Formula & Space group & Case & Theory & Result \\
\hline
tetragonal HgCoC4N4S4 & I-4 & - & PBEsol & largest spin moment on one atom 2.267 μB \\
Ni3Cu3S8 & R-3m & neutral Ni vacancy, 28-atom cell, from the pure elements & PET-OMat-S (machine-learned potential) & formation energy 2.92 eV \\
tetragonal ordered Hf0.4Zr0.4Ti0.2N & I4mm & (110) face, film 9.0 angstroms in thickness & r2SCAN+SOC & work function 2.04 eV \\
YMn2PN & Cmcm & - & PET-OMat-S (machine-learned potential) & formation energy -1.06 eV/atom \\